Simulation summary

| Formula | System | Functional | Remark | C_Q(²H) [MHz] | EFG asymmetry parameter η |
|---|---|---|---|---|---|
| amorphous InGaZnO4 of low density (5.24 g/cm³) | H atom (neighbours In at 1.84 Å (which has 4 O), In at 1.87 Å (4 O); nearest O at 2.40 and 2.58 Å) at interstitial H (charge -1; as H on metal; nearest metals In at 1.8 Å, In at 1.9 Å, Zn at 2.8 Å, Zn at 3.0 Å and Zn at 3.3 Å) | HSE06 on r²SCAN geometries | such values missed their lab check, which had only other elements; a learned potential made the glass; usually not the lowest form at this charge; includes a lasting rearrangement of the glass | 0.059 | 0.45 |